Simulation summary

| Formula | Symmetry | Case | Functional | Remark | Result |
|---|---|---|---|---|---|
| PdFe2 | Fd-3m | - | HSE06 hybrid DFT | - | magnetic moment per atom 2.1 μ_B/atom |
| AlSiS | R-3m | under an applied pressure of 2 GPa | optB88-vdW | - | volume 21 Å^3/atom |
| TiVCN | R3m | under an applied pressure of 7.5 GPa | HISS | - | D(E) averaged from about 0.2 eV below to about 0.2 eV above E_F 0.273 states/eV per atom; avg. Fermi velocity v_F 6.191 10⁵ m/s |
| Al3PAs2 | I-4m2 | -0.8% (110) biaxial strain | DFT (PBEsol) | - | lowest Γ-point phonon frequency excluding acoustic modes (imaginary reported as negative) 86.99 cm-1; lattice thermal conductivity at 300 K, averaged over x, y and z 42.73 W/m-K; lattice thermal conductivity perpendicular to the c axis at 300 K 47.16 W/m-K; direction-averaged lattice contribution to the thermal conductivity at 300 K with every element isotopically pure 42.73 W/m-K |
| Al2Ga2P3Sb | C2 | under an applied pressure of 6 GPa | r2SCAN meta-GGA | - | volume 21 Å^3/atom |
| TlAg2NaCl6 | R3 | - | RS-DDH | - | calculated minimum vertical band gap 2.780 eV |
| Sr6Sb2AsBr3 | C2/m | - | PET-OMat-S+D3(BJ) (machine-learned potential) | - | polycrystalline shear wave velocity 1.858 km/s; Debye temperature (elastic) 188.5 K |
| B2 HfRu | - | - | DFT (PBEsol) | - | highest phonon frequency at q = 0 for the cell used in the calculation 209.0 cm-1; Poisson's ratio from the Hill-averaged bulk and shear moduli 0.289; longitudinal acoustic velocity (polycrystalline average) 5.032 km/s; polycrystalline shear wave velocity 2.743 km/s; Debye temperature (elastic) 358.2 K |
| Ag2Te2Se | C2/m | under +3.6% shear between [100] and [010] | r2SCAN meta-GGA | without LO-TO splitting | highest Γ-point phonon frequency 187 cm-1 |
| Sr6ZrO8 | Fm-3m | - | vdW-DF | - | formation energy -3.3 eV/atom |
| YZrFeAl3 | R3m | - | PET-OMat-S (machine-learned potential) | - | compression modulus 97 GPa |
| K4Na3LiS2Se2 | Fmm2 | - | DFT (PBEsol) | - | static ε_r 9 |